Crystal  Space group  Method  Result
ZrMoO5  C2221  r2SCAN+rVV10  net moment 0.00 μB per atom
orthorhombic Mn2VI6  Pnnm  DFT-HSE06  energy of formation -0.93 eV per atom